Computed values

Within OFR2, monoclinic AlAsGaIn2N3 in Cm is found to have a density of states within about 0.4 eV of the Fermi level of 0.128 states/eV per atom.